Relaxed structures from a DFT study of an O vacancy near the interface of HfO2 on GaN(0001)

They can include metastable forms and reference structures, such as a clean host or a free molecule. Learned potentials proposed many of the starting structures, and made any amorphous part.

A periodic cell (Ga75H4Hf36N75O72), relaxed in r2SCAN:
262
Lattice="11.4785 0 0 -0.4415 11.47 0 0.3635 -0.1144 23.3649" pbc="T T T"
N 6.724 0.419 0.074
N 8.976 2.607 0.083
N 5.789 3.368 0.079
N 2.578 3.966 0.117
N 11.005 4.734 0.13
N 4.909 6.382 0.121
N 1.84 7.034 0.11
N 10.254 7.878 0.081
N 1 10.256 0.093
N 0.575 1.593 0.174
N 7.004 8.634 0.198
N 4.168 9.345 0.193
N 8.024 5.635 0.258
N 9.335 10.927 0.312
N 3.684 0.97 0.391
Ga 4.388 4.568 0.712
Ga 0.564 8.428 0.691
Ga 8.819 9.08 0.712
Ga 8.49 0.85 0.771
Ga 10.754 2.923 0.819
Ga 7.557 3.785 0.772
Ga 1.283 5.274 0.788
Ga 9.851 6.11 0.811
Ga 5.842 10.077 0.832
Ga 2.804 10.589 0.765
Ga 5.407 1.624 0.88
Ga 2.253 2.192 0.902
Ga 6.641 6.858 0.943
Ga 3.558 7.605 0.872
Ga -0.334 11.391 0.978
N 8.475 0.764 2.743
N 7.583 3.816 2.748
N 4.451 4.573 2.716
N 0.517 8.394 2.698
N 8.887 9.137 2.715
N 5.388 1.541 2.811
N 2.273 2.256 2.836
N 10.687 3.008 2.787
N 1.367 5.321 2.754
N 9.786 6.102 2.769
N 6.674 6.856 2.847
N 3.583 7.621 2.806
N 5.83 9.975 2.79
N 2.732 10.663 2.758
N -0.37 11.416 2.876
Ga 6.721 0.271 3.426
Ga 3.616 0.976 3.407
Ga 8.91 2.537 3.404
Ga 5.804 3.337 3.394
Ga 2.704 4.06 3.4
Ga 11.094 4.807 3.408
Ga 8.029 5.588 3.425
Ga 4.893 6.335 3.422
Ga 1.803 7.108 3.393
Ga 10.229 7.896 3.376
Ga 7.136 8.667 3.407
Ga 4.062 9.416 3.401
Ga 0.984 10.138 3.423
Ga 9.313 10.913 3.406
Ga 0.509 1.749 3.464
N 6.708 0.238 5.371
N 3.605 0.989 5.36
N 0.499 1.761 5.405
N 8.904 2.528 5.371
N 5.809 3.312 5.351
N 2.708 4.066 5.362
N 11.095 4.819 5.375
N 8.017 5.594 5.378
N 4.914 6.355 5.372
N 1.815 7.113 5.361
N 10.218 7.886 5.351
N 7.135 8.649 5.367
N 4.05 9.405 5.361
N 0.955 10.159 5.379
N 9.328 10.926 5.364
Ga 8.467 0.739 6.014
Ga 5.376 1.512 5.969
Ga 2.279 2.27 5.983
Ga 10.662 3.044 6.034
Ga 7.579 3.806 5.996
Ga 4.478 4.574 5.99
Ga 1.38 5.333 6.009
Ga 9.783 6.107 6.012
Ga 6.682 6.871 6.006
Ga 3.584 7.628 5.999
Ga 0.495 8.381 6.018
Ga 8.895 9.15 6.023
Ga 5.812 9.92 6.001
Ga 2.724 10.674 5.997
Ga 11.096 11.436 6
N 5.383 1.496 7.911
N 2.277 2.272 7.93
N 7.585 3.8 7.95
N 4.486 4.574 7.935
N 2.714 10.676 7.946
N 11.534 -0.017 7.955
N 8.468 0.725 7.97
N 10.669 3.049 8.01
N 1.379 5.334 7.979
N 9.775 6.104 7.979
N 6.675 6.876 7.971
N 3.576 7.626 7.963
N 0.483 8.382 7.979
N 8.891 9.157 7.985
N 5.802 9.912 7.952
Ga 3.616 1.001 8.536
Ga 5.804 3.278 8.534
Ga 6.69 0.217 8.585
Ga 0.53 1.751 8.601
Ga 8.889 2.506 8.589
Ga 2.727 4.05 8.552
Ga 11.092 4.849 8.644
Ga 8 5.596 8.589
Ga 4.903 6.357 8.598
Ga 1.816 7.122 8.613
Ga 7.125 8.663 8.64
Ga 4.042 9.409 8.597
Ga 0.937 10.181 8.569
Ga 9.351 10.929 8.646
Ga 10.193 7.883 8.654
N 6.695 0.204 10.532
N 3.635 1.008 10.46
N 5.807 3.261 10.461
N 2.759 4.039 10.491
N 7.973 5.589 10.54
N 0.927 10.195 10.507
N 0.558 1.764 10.578
N 8.885 2.486 10.563
N 4.873 6.358 10.567
N 1.792 7.118 10.598
N 10.179 7.881 10.617
N 7.111 8.68 10.596
N 4.025 9.417 10.553
N 9.371 10.936 10.614
N 11.098 4.859 10.66
Ga 2.364 2.268 11.133
Ga 10.666 3.031 11.082
Ga 7.539 3.787 11.062
Ga 4.521 4.532 11.132
Ga 1.462 5.28 11.146
Ga 0.461 8.448 11.136
Ga 2.701 10.718 11.083
Ga 8.434 0.671 11.178
Ga 5.389 1.496 11.15
Ga 6.662 6.895 11.151
Ga 3.558 7.658 11.198
Ga 11.573 -0.022 11.265
Ga 9.693 6.121 11.313
Ga 5.764 9.945 11.273
Ga 8.871 9.161 11.358
O 10.586 2.809 12.936
O 7.493 3.679 12.931
H 8.848 9.251 12.908
O 2.489 11.029 12.864
O 5.356 1.3 12.951
O 2.497 2.389 13.026
O 4.801 4.247 12.961
O 2.058 5.267 12.96
O 6.398 6.894 12.994
O 0.62 8.623 13.014
O 0.321 0.078 13.139
O 8.294 0.616 13.104
O 9.234 6.23 13.087
O 3.378 7.869 13.084
O 5.624 9.937 13.132
Hf 8.803 2.478 13.911
Hf 1.523 7.039 13.908
Hf 0.684 1.933 13.99
Hf 6.443 5.115 14.111
Hf 3.916 0.833 14.15
Hf 5.133 8.05 14.178
Hf 3.343 4.348 14.354
Hf 1.23 10.199 14.352
O 4.697 6.054 14.648
Hf 6.888 11.084 14.641
O 11.427 5.988 14.701
Hf 9.415 6.186 15.029
O 6.826 9.005 14.958
O 8.91 4.109 15.067
O 1.873 0.808 15.16
O 1.469 3.412 15.201
O 3.092 10.452 15.162
O 10.453 1.842 15.372
O 3.975 2.539 15.439
O 5.571 0.411 15.524
O 7.759 1.718 15.54
O 2.4 5.895 15.458
O 1.466 8.276 15.497
O 7.418 6.338 15.596
O 5.989 4.132 15.814
O -0.145 10.153 15.821
O 8.557 10.717 15.859
O 4.323 8.412 16.114
O 9.686 7.94 16.233
Hf 0.683 4.943 16.349
Hf 7.826 8.827 16.645
Hf 10.701 0.173 16.673
Hf 5.99 2.239 16.704
Hf 4.225 10.425 16.839
Hf 9.337 3.126 16.92
O 9.963 5.245 16.858
Hf 2.518 2.187 17.021
Hf 2.985 7.193 16.969
O 6.265 10.195 17.107
Hf -0.011 8.583 17.211
O 2.379 4.286 17.398
O 4.546 5.899 17.41
O 0.831 1.199 17.547
Hf 6.617 5.465 17.455
O 7.511 3.453 17.602
O 11.359 3.598 17.632
O 0.688 6.576 17.56
O 3.546 0.499 17.674
O 6.878 7.506 17.911
O 2.011 8.882 17.9
O 9.8 1.419 18.055
O 4.428 2.847 18.076
O 10.638 10.211 18.214
O 6.071 0.903 18.326
O 8.198 9.579 18.658
O 8.397 5.781 18.835
O 4.435 9.789 18.809
Hf 3.715 4.713 18.858
Hf 10.383 5.6 18.859
O 10.338 7.642 19.121
Hf 11.551 2.25 19.194
Hf 6.369 10.569 19.157
O 2.25 2.519 19.315
O 5.815 4.852 19.251
Hf 4.269 1.184 19.593
O 10.05 3.683 19.641
Hf 7.933 7.605 19.691
Hf 2.87 8.947 19.722
Hf 9.632 10.495 19.954
O 1.688 5.004 20.32
O 2.314 10.764 20.299
O 8.326 0.167 20.414
O 11.335 0.617 20.393
O 6.441 8.921 20.434
O 5.673 0.055 20.72
O 5.525 2.512 20.674
O 1.331 7.813 20.764
O 3.996 4.719 21.043
O 9.034 8.772 21.018
Hf 6.166 4.422 21.143
O 10.186 5.859 21.066
O 4.004 7.892 21.103
O 6.926 6.463 21.172
O 11.207 9.858 21.184
O 0.277 2.959 21.261
O 7.933 3.389 21.267
Hf 10.833 7.846 21.288
O 2.981 1.467 21.405
Hf 2.23 3.318 21.444
Hf 2.65 6.414 21.365
Hf 7.049 1.329 21.48
Hf 1.439 -0.052 21.619
Hf 9.989 3.897 21.668
Hf 5.797 8.014 22.056
H 8.268 5.761 22.634
H 3.999 0.955 22.737
H 9.796 10.824 22.665

A periodic cell (Ga75H4Hf36N75O72, charge +1, net moment 1 μB), relaxed in r2SCAN:
262
Lattice="11.4785 0 0 -0.4415 11.47 0 0.3635 -0.1144 23.3649" pbc="T T T"
N 6.72 0.417 0.067
N 8.973 2.606 0.08
N 5.783 3.379 0.073
N 2.564 3.988 0.109
N 10.999 4.737 0.13
N 4.88 6.388 0.105
N 10.256 7.877 0.066
N 4.148 9.338 0.148
N 0.991 10.255 0.091
N 0.568 1.591 0.156
N 8.018 5.635 0.248
N 1.832 7.031 0.157
N 6.996 8.627 0.177
N 9.331 10.927 0.297
N 3.68 0.975 0.385
Ga 4.382 4.568 0.717
Ga 0.546 8.436 0.711
Ga 8.815 9.078 0.699
Ga 8.485 0.85 0.773
Ga 10.745 2.923 0.821
Ga 7.553 3.785 0.773
Ga 1.26 5.261 0.826
Ga 9.842 6.112 0.811
Ga 5.829 10.076 0.814
Ga 2.798 10.595 0.764
Ga 5.405 1.631 0.874
Ga 2.245 2.196 0.894
Ga 6.634 6.854 0.936
Ga 3.565 7.618 0.901
Ga -0.344 11.394 0.98
N 8.47 0.764 2.738
N 7.578 3.818 2.744
N 4.444 4.577 2.714
N 0.509 8.398 2.702
N 8.88 9.139 2.701
N 5.384 1.544 2.803
N 2.267 2.26 2.825
N 10.682 3.01 2.784
N 1.359 5.322 2.772
N 9.779 6.106 2.765
N 6.664 6.857 2.836
N 3.578 7.628 2.818
N 5.818 9.975 2.77
N 2.727 10.665 2.751
N -0.376 11.42 2.872
Ga 6.713 0.271 3.42
Ga 3.611 0.981 3.403
Ga 8.903 2.537 3.405
Ga 5.8 3.339 3.394
Ga 2.7 4.06 3.408
Ga 11.082 4.807 3.419
Ga 8.022 5.59 3.424
Ga 4.889 6.335 3.429
Ga 1.795 7.112 3.405
Ga 10.218 7.899 3.379
Ga 7.128 8.67 3.4
Ga 4.057 9.424 3.411
Ga 0.979 10.144 3.427
Ga 9.306 10.914 3.406
Ga 0.504 1.752 3.467
N 5.804 3.315 5.348
N 10.212 7.89 5.349
N 6.702 0.24 5.363
N 3.6 0.992 5.354
N 0.495 1.764 5.403
N 8.899 2.531 5.369
N 2.704 4.067 5.364
N 11.088 4.822 5.379
N 8.011 5.598 5.375
N 4.908 6.358 5.373
N 1.81 7.117 5.365
N 7.129 8.652 5.357
N 4.045 9.409 5.363
N 0.95 10.163 5.378
N 9.323 10.929 5.36
Ga 11.532 -0.03 6.001
Ga 8.462 0.742 6.012
Ga 5.372 1.515 5.967
Ga 2.274 2.272 5.986
Ga 10.656 3.045 6.037
Ga 7.574 3.809 5.996
Ga 4.474 4.576 5.994
Ga 1.375 5.335 6.013
Ga 9.776 6.111 6.014
Ga 6.677 6.875 6.006
Ga 3.579 7.632 6.003
Ga 0.489 8.386 6.021
Ga 8.888 9.154 6.022
Ga 5.809 9.924 6.002
Ga 2.719 10.679 5.999
N 5.38 1.5 7.909
N 2.274 2.274 7.933
N 7.581 3.804 7.949
N 4.483 4.577 7.936
N 2.711 10.68 7.946
N 11.531 -0.012 7.955
N 8.464 0.729 7.967
N 10.665 3.051 8.012
N 1.375 5.337 7.981
N 9.77 6.109 7.979
N 6.671 6.879 7.969
N 3.573 7.63 7.965
N 0.479 8.387 7.98
N 8.887 9.16 7.982
N 5.8 9.915 7.951
Ga 3.614 1.005 8.537
Ga 5.801 3.281 8.535
Ga 6.688 0.221 8.582
Ga 0.526 1.754 8.602
Ga 8.885 2.51 8.589
Ga 2.724 4.053 8.553
Ga 11.088 4.852 8.643
Ga 7.996 5.6 8.588
Ga 4.901 6.36 8.598
Ga 1.812 7.125 8.613
Ga 7.121 8.666 8.639
Ga 4.039 9.414 8.595
Ga 0.934 10.186 8.57
Ga 9.347 10.932 8.644
Ga 10.188 7.887 8.654
N 6.694 0.208 10.53
N 3.635 1.011 10.462
N 5.803 3.265 10.463
N 2.759 4.043 10.494
N 7.971 5.593 10.54
N 0.926 10.2 10.508
N 0.556 1.769 10.585
N 8.882 2.492 10.567
N 4.872 6.362 10.569
N 1.787 7.122 10.602
N 10.176 7.886 10.618
N 7.108 8.681 10.597
N 4.022 9.421 10.553
N 9.369 10.939 10.613
N 11.095 4.864 10.659
Ga 5.39 1.499 11.148
Ga 2.365 2.272 11.13
Ga 10.664 3.037 11.08
Ga 7.535 3.793 11.062
Ga 4.521 4.537 11.134
Ga 1.459 5.282 11.141
Ga 6.66 6.896 11.15
Ga 0.457 8.453 11.134
Ga 2.699 10.721 11.082
Ga 8.434 0.676 11.171
Ga 3.556 7.662 11.192
Ga 11.57 -0.02 11.263
Ga 9.691 6.125 11.308
Ga 5.763 9.948 11.264
Ga 8.868 9.166 11.357
O 10.585 2.822 12.94
O 7.483 3.69 12.935
H 8.84 9.261 12.908
O 2.496 11.028 12.869
O 5.367 1.305 12.952
O 2.507 2.39 13.03
O 4.803 4.265 12.972
O 2.053 5.266 12.959
O 6.396 6.886 13
O 0.619 8.631 13.017
O 0.325 0.079 13.142
O 8.3 0.625 13.102
O 9.234 6.233 13.086
O 3.379 7.867 13.084
O 5.629 9.943 13.128
Hf 8.799 2.491 13.9
Hf 1.519 7.041 13.891
Hf 0.685 1.935 13.978
Hf 3.926 0.837 14.144
Hf 6.441 5.122 14.129
Hf 5.136 8.055 14.165
Hf 3.337 4.342 14.35
Hf 1.236 10.205 14.352
Hf 6.897 11.078 14.621
O 11.428 5.999 14.706
O 4.7 6.067 14.681
Hf 9.413 6.184 15.022
O 6.828 9.004 14.951
O 8.886 4.119 15.068
O 1.867 0.816 15.169
O 1.466 3.411 15.195
O 3.094 10.47 15.178
O 10.454 1.851 15.375
O 3.985 2.532 15.442
O 2.399 5.893 15.446
O 5.591 0.408 15.521
O 7.765 1.732 15.544
O 1.488 8.276 15.496
O 7.421 6.357 15.619
O -0.141 10.146 15.822
O 5.97 4.153 15.852
O 8.554 10.709 15.861
O 4.324 8.43 16.104
O 9.688 7.935 16.243
Hf 0.688 4.94 16.342
Hf 7.812 8.804 16.642
Hf 10.696 0.17 16.657
Hf 6.012 2.236 16.697
O 9.978 5.239 16.847
Hf 4.241 10.443 16.843
Hf 9.34 3.125 16.915
Hf 2.982 7.209 16.913
Hf 2.513 2.167 17.006
O 6.273 10.17 17.121
Hf -0.028 8.572 17.205
O 2.397 4.267 17.374
Hf 6.613 5.468 17.477
O 4.497 5.944 17.512
O 0.827 1.2 17.558
O 7.519 3.447 17.607
O 0.725 6.568 17.556
O 3.535 0.49 17.688
O 11.369 3.618 17.66
O 6.865 7.502 17.936
O 2.003 8.858 17.93
O 9.807 1.418 18.052
O 4.433 2.834 18.089
O 10.646 10.211 18.208
O 6.053 0.875 18.308
O 8.214 9.554 18.663
Hf 10.388 5.578 18.849
O 8.404 5.782 18.823
O 4.424 9.773 18.816
Hf 3.714 4.613 18.867
O 10.382 7.629 19.113
Hf 11.538 2.242 19.194
Hf 6.379 10.547 19.158
O 2.263 2.545 19.321
O 5.819 4.816 19.25
Hf 4.276 1.15 19.603
O 10.031 3.672 19.641
Hf 7.949 7.598 19.699
Hf 2.83 8.987 19.735
Hf 9.652 10.477 19.947
O 1.816 5.055 20.296
O 2.36 10.793 20.32
O 8.334 0.147 20.401
O 11.323 0.624 20.433
O 6.456 8.914 20.444
O 5.684 0.031 20.716
O 5.534 2.483 20.674
O 1.415 7.746 20.787
O 4.037 7.772 20.959
O 9.075 8.759 21.018
Hf 6.179 4.396 21.148
O 4.039 4.688 21.071
O 10.203 5.855 21.052
O 11.285 9.828 21.11
O 0.289 3.005 21.237
O 6.934 6.451 21.174
O 7.941 3.361 21.265
Hf 10.876 7.829 21.276
O 2.966 1.471 21.413
Hf 2.239 3.322 21.437
Hf 7.065 1.308 21.472
Hf 2.728 6.4 21.52
Hf 1.433 -0.036 21.641
Hf 9.983 3.896 21.669
Hf 5.805 8.002 22.052
H 8.262 5.764 22.624
H 9.776 10.844 22.649
H 4.001 0.956 22.731

A periodic cell (Ga75H4Hf36N75O72, charge -1, net moment 1 μB), relaxed in r2SCAN:
262
Lattice="11.4785 0 0 -0.4415 11.47 0 0.3635 -0.1144 23.3649" pbc="T T T"
N 6.724 0.422 0.065
N 8.977 2.607 0.068
N 5.789 3.369 0.064
N 2.576 3.966 0.109
N 11.003 4.734 0.118
N 4.909 6.382 0.109
N 1.839 7.032 0.103
N 10.256 7.879 0.074
N 1.001 10.257 0.083
N 0.577 1.592 0.159
N 8.026 5.634 0.247
N 7.005 8.634 0.19
N 4.169 9.345 0.183
N 9.335 10.928 0.303
N 3.685 0.97 0.383
Ga 4.388 4.568 0.708
Ga 0.565 8.43 0.69
Ga 8.819 9.08 0.711
Ga 8.49 0.851 0.767
Ga 10.754 2.922 0.812
Ga 7.557 3.785 0.767
Ga 1.28 5.273 0.785
Ga 9.85 6.11 0.807
Ga 5.843 10.079 0.828
Ga 2.805 10.589 0.763
Ga 5.408 1.626 0.875
Ga 2.253 2.191 0.898
Ga 6.644 6.857 0.939
Ga 3.557 7.604 0.87
Ga -0.334 11.391 0.972
N 8.475 0.765 2.736
N 7.583 3.816 2.739
N 4.452 4.574 2.708
N 1.366 5.321 2.748
N 0.517 8.395 2.692
N 8.887 9.138 2.709
N 5.389 1.542 2.805
N 2.273 2.256 2.829
N 10.688 3.007 2.778
N 9.785 6.103 2.761
N 6.674 6.856 2.841
N 3.584 7.621 2.801
N 5.829 9.976 2.784
N 2.732 10.663 2.752
N -0.369 11.417 2.868
Ga 6.721 0.272 3.425
Ga 3.616 0.976 3.406
Ga 8.909 2.537 3.402
Ga 5.805 3.338 3.393
Ga 2.704 4.061 3.398
Ga 11.093 4.806 3.407
Ga 8.03 5.588 3.423
Ga 4.894 6.334 3.422
Ga 1.803 7.108 3.393
Ga 10.228 7.896 3.375
Ga 7.136 8.667 3.407
Ga 4.062 9.416 3.401
Ga 0.984 10.139 3.422
Ga 9.313 10.914 3.405
Ga 0.509 1.749 3.463
N 5.81 3.312 5.349
N 10.218 7.886 5.348
N 6.708 0.238 5.369
N 3.606 0.989 5.359
N 0.5 1.76 5.402
N 8.904 2.527 5.368
N 2.709 4.065 5.359
N 11.095 4.819 5.372
N 8.018 5.593 5.376
N 4.914 6.355 5.37
N 1.816 7.113 5.358
N 7.135 8.649 5.365
N 4.05 9.405 5.36
N 0.955 10.159 5.377
N 9.328 10.927 5.362
Ga 8.468 0.74 6.016
Ga 5.377 1.513 5.97
Ga 2.279 2.27 5.984
Ga 10.662 3.043 6.035
Ga 7.579 3.806 5.997
Ga 4.477 4.574 5.992
Ga 1.38 5.333 6.01
Ga 9.784 6.107 6.013
Ga 6.682 6.871 6.008
Ga 3.583 7.628 6
Ga 0.494 8.38 6.019
Ga 8.895 9.15 6.024
Ga 5.812 9.92 6.002
Ga 2.724 10.674 5.998
Ga 11.096 11.436 6.002
N 5.383 1.497 7.914
N 2.276 2.272 7.934
N 4.485 4.574 7.938
N 2.713 10.676 7.949
N 11.534 -0.016 7.959
N 8.466 0.726 7.973
N 10.668 3.048 8.012
N 7.584 3.801 7.953
N 1.378 5.334 7.982
N 9.774 6.105 7.981
N 6.674 6.876 7.974
N 3.576 7.627 7.966
N 0.481 8.382 7.983
N 8.89 9.158 7.988
N 5.801 9.913 7.955
Ga 3.615 1.001 8.537
Ga 5.804 3.279 8.536
Ga 6.69 0.218 8.588
Ga 0.529 1.752 8.604
Ga 8.89 2.507 8.592
Ga 2.725 4.051 8.556
Ga 11.091 4.848 8.649
Ga 8.001 5.597 8.592
Ga 4.903 6.357 8.6
Ga 1.815 7.121 8.616
Ga 7.124 8.664 8.643
Ga 4.041 9.409 8.599
Ga 0.936 10.18 8.573
Ga 9.35 10.929 8.649
Ga 10.191 7.882 8.659
N 6.695 0.204 10.538
N 3.635 1.007 10.464
N 5.807 3.261 10.466
N 2.76 4.04 10.499
N 7.974 5.59 10.548
N 0.926 10.192 10.513
N 0.559 1.761 10.588
N 8.884 2.484 10.571
N 4.874 6.359 10.573
N 1.792 7.117 10.608
N 10.176 7.881 10.626
N 7.109 8.682 10.602
N 4.025 9.418 10.56
N 9.37 10.935 10.62
N 11.097 4.859 10.67
Ga 2.365 2.268 11.134
Ga 10.666 3.031 11.085
Ga 7.54 3.787 11.064
Ga 4.522 4.533 11.136
Ga 0.459 8.444 11.142
Ga 2.699 10.717 11.084
Ga 8.434 0.671 11.181
Ga 5.389 1.496 11.151
Ga 1.46 5.28 11.156
Ga 6.661 6.896 11.151
Ga 3.558 7.659 11.2
Ga 11.572 -0.024 11.269
Ga 9.694 6.12 11.323
Ga 5.763 9.945 11.277
Ga 8.87 9.162 11.362
O 10.585 2.809 12.944
O 7.492 3.678 12.937
H 8.841 9.256 12.914
O 2.491 11.027 12.869
O 5.356 1.304 12.955
O 2.505 2.38 13.033
O 4.81 4.251 12.971
O 2.074 5.262 12.972
O 6.394 6.9 12.999
O 0.619 8.629 13.024
O 0.321 0.076 13.149
O 8.293 0.614 13.114
O 9.213 6.228 13.099
O 3.375 7.873 13.093
O 5.621 9.943 13.142
Hf 8.802 2.476 13.912
Hf 1.523 7.036 13.904
Hf 0.688 1.933 13.988
Hf 3.915 0.836 14.149
Hf 6.45 5.121 14.11
Hf 5.129 8.054 14.18
Hf 3.354 4.353 14.364
Hf 1.23 10.198 14.354
Hf 6.888 11.08 14.645
O 11.426 5.983 14.702
O 4.7 6.06 14.656
Hf 9.416 6.181 15.035
O 6.828 9 14.959
O 8.908 4.107 15.072
O 1.871 0.809 15.167
O 1.474 3.409 15.203
O 3.091 10.454 15.168
O 10.454 1.84 15.375
O 3.979 2.537 15.448
O 5.573 0.414 15.524
O 2.399 5.896 15.463
O 1.465 8.27 15.501
O 7.762 1.72 15.551
O 7.421 6.341 15.608
O 5.989 4.135 15.813
O -0.146 10.148 15.822
O 8.558 10.71 15.86
O 4.325 8.417 16.119
O 9.685 7.936 16.236
Hf 0.684 4.938 16.348
Hf 7.824 8.82 16.645
Hf 10.702 0.171 16.669
Hf 5.986 2.242 16.702
Hf 4.228 10.432 16.84
Hf 9.334 3.121 16.923
O 9.966 5.236 16.863
Hf 2.512 2.186 17.023
Hf 2.986 7.197 16.967
O 6.269 10.196 17.105
Hf -0.012 8.58 17.213
O 2.381 4.287 17.399
O 4.546 5.9 17.406
Hf 6.615 5.466 17.457
O 0.83 1.184 17.551
O 7.506 3.455 17.607
O 11.367 3.579 17.617
O 0.68 6.569 17.566
O 3.545 0.5 17.676
O 6.871 7.509 17.916
O 2.004 8.88 17.903
O 9.797 1.413 18.055
O 4.427 2.849 18.08
O 10.637 10.209 18.213
O 6.067 0.899 18.319
O 8.198 9.578 18.658
O 8.398 5.788 18.83
O 4.435 9.786 18.806
Hf 3.713 4.721 18.859
Hf 10.385 5.608 18.856
O 10.339 7.649 19.116
Hf 11.548 2.246 19.19
Hf 6.37 10.569 19.157
O 2.24 2.514 19.308
O 5.812 4.859 19.254
Hf 4.269 1.188 19.591
O 10.052 3.687 19.629
Hf 7.931 7.606 19.693
Hf 2.87 8.946 19.721
Hf 9.633 10.493 19.951
O 1.697 5.003 20.314
O 2.319 10.765 20.298
O 8.326 0.167 20.41
O 11.332 0.617 20.394
O 6.439 8.922 20.434
O 5.675 0.058 20.715
O 5.529 2.514 20.668
O 1.335 7.806 20.758
O 3.996 4.716 21.043
O 9.037 8.772 21.016
Hf 6.165 4.425 21.149
O 10.188 5.863 21.056
O 4.003 7.891 21.097
O 6.929 6.464 21.168
O 11.214 9.856 21.172
O 0.273 2.962 21.251
O 7.935 3.393 21.256
Hf 10.837 7.847 21.288
O 2.984 1.471 21.397
Hf 2.226 3.318 21.445
Hf 2.655 6.413 21.371
Hf 7.052 1.334 21.477
Hf 1.44 -0.051 21.618
Hf 9.988 3.899 21.664
Hf 5.795 8.016 22.06
H 8.268 5.761 22.623
H 4.002 0.954 22.73
H 9.792 10.826 22.655
